First-principles data

Calculations on a NaAu2CdGe2(100) slab (Imm2, no. 44) (8.6 Å thick) with PET-OMat-S (machine-learned potential) yield a surface energy of 0.54 J/m².
Calculations on a tetragonal BaO2(001) slab (I4/mmm, no. 139) (13.5 Å thick) with LAK (remark: doubtful: it includes the strain energy of another functional's geometry) yield a surface energy of 0.38 J/m².